Calculated properties

Q: What does vdW-DF-C09 give for Ta5AlSiC3 in R3m?
A: The formation energy is -0.6 eV per atom.

Task: estimate the r²SCAN+rVV10 result for Ge2Ga2S5 in P-3m1.
Answer: density of states within about 0.2 eV of the Fermi level 0.083 states/eV per atom

Task: estimate the PBE result for ordered Hg0.8Zn0.2Te in I-4m2.
Answer: volume 35 Å³ per atom

Task: estimate the PBE result for SnZrN2 in Ima2.
Answer: computed smallest direct gap 1.505 eV

Task: estimate the HSE06 result for a freestanding sheet of Ga2SbPSe6 (remark: doubtful).
Answer: ionization energy 5.6 eV

Task: estimate the PBEsol result for LiAgFeTe2 in C2/m (P = 1.5 GPa) (remark: not the ground state).
Answer: density of states within about 0.2 eV of the Fermi level 0.925 states/eV per atom, spin polarisation near the Fermi level -68.23 % and largest spin moment on one atom 2.822 μB

Task: estimate the r²SCAN result for NaNiO2 in Cmcm (without spin polarization) (remark: doubtful: the average over energy may be far from the value at the Fermi level itself, and can even change the other way).
Answer: density of states within about 0.4 eV of the Fermi level 0.633 states/eV per atom

Task: estimate the GW (G0W0@PBEsol) result for rock-salt SrSe in Fm-3m.
Answer: computed smallest direct gap 4.157 eV
Measurements on SrSe (Fm-3m) find a smallest direct gap of 4.47 eV (NaCl structure, 2 K, at X).

Q: What does PBE+U give for CaMnSiO5 in C2/c?
A: The lattice constant a is 6.577 Å, the lattice constant b is 8.668 Å, the lattice constant c is 6.998 Å and the β of the conventional cell is 114.7 °.

Q: What does PBEsol give for a sheet of Ge2SSe?
A: The ionization energy is 4.7 eV.

Task: estimate the LDA result for ZnScAlSe4 in R3m (P = 4 GPa).
Answer: computed smallest direct gap 0.657 eV

Task: estimate the SevenNet-0 (machine-learned potential) result for TiPdTe4 in P2/m (remark: doubtful: it includes the strain energy of another functional's geometry).
Answer: formation energy -0.5 eV per atom

Task: estimate the MACE-MPA-0+D3(BJ) (machine-learned potential) result for BiSeCl in Pnma.
Answer: volume 28 Å³ per atom

Q: What does PBE+D3 give for ordered GaP0.75As0.25 in P-4m2?
A: The volume is 22 Å³ per atom.

Task: estimate the PBE result for ordered ZnIn0.5Al1.5O4 in Cm (uniaxial [100] strain of +2%, laterally clamped).
Answer: energy relative to the unstrained cell 3.694 meV/atom and uniaxial stress, positive in tension 5.782 GPa

Q: What does HSE06 give for cubic GaN?
A: The computed band gap is 2.8 eV.
Experimentally, GaN (F-43m) has a band gap of 3.3 eV (cubic).

Task: estimate the r²SCAN result for ZrNb5 in P2/m (under uniaxial strain of +0.75% in the [010] direction).
Answer: density of states within about 0.2 eV of the Fermi level 1.401 states/eV per atom

Q: What does PBEsol give for ordered Sn0.375Ge0.625 in Pm?
A: The volume is 27 Å³ per atom.

Q: What does HSEsol give for ZrSn2PtSe8 in C2/m?
A: The computed band gap is 0.7 eV.

Q: What does LDA give for Cu2PI in P-6m2?
A: The volume is 21 Å³ per atom.

Task: estimate the AM05 result for TiSi in Cmmm ((010) biaxial strain, ε = +1.6%).
Answer: volume 14 Å³ per atom

Q: What does PBE give for PdNi7 in Pmmm ((001) biaxial strain, ε = +0.75%)?
A: The volume is 12 Å³ per atom.

Q: What does PBE give for ZrNbCl6 in Fm-3m?
A: The volume is 30 Å³ per atom.

Task: estimate the PBE+rVV10L result for h-BN.
Answer: electron effective mass 0.60 electron masses

Q: What does PBEsol give for WMoCo6 in P-6m2 (at 10 GPa)?
A: The density of states within about 0.2 eV of the Fermi level is 0.837 states/eV per atom, the spin polarisation near the Fermi level is -0.96 % and the largest spin moment on one atom is 0.240 μB.

Task: estimate the PBE result for ZrTi3O8 in Cm (+3% shear strain between [001] and [010]).
Answer: shear stress 1.439 GPa

Task: estimate the rSCAN result for GeC in P-6m2 (remark: doubtful: it includes the strain energy of another functional's geometry).
Answer: energy relative to the Pm structure 879.4 meV/atom

Q: What does PBE give for YLu2AlN4 in R3m (at the lattice parameters of YSc2AlN4)?
A: The density of states within about 0.2 eV of the Fermi level is 0.015 states/eV per atom.

Task: estimate the PBEsol result for KInTi2O6 in P4/mmm (P = 5 GPa) (remark: doubtful).
Answer: hole mass (harmonic mean over directions) 1.652 m_e

Q: What does GFN1-xTB (tight binding) give for Y3Si6N11 in P4bm?
A: The volume is 13 Å³ per atom.

Q: What does PBE+D3 give for a freestanding sheet of Sn3S4Se2 (uniaxially strained in-plane by +1.5%, normal to a shortest lattice vector)?
A: The electron affinity is 5.2 eV.

Task: estimate the PBEsol result for alpha-B (under uniaxial strain of +0.75% in the [1-100] direction).
Answer: computed band gap 1.4 eV
In experiments on unstrained B (β, R-3m), the band gap is 1.5 eV (300 K).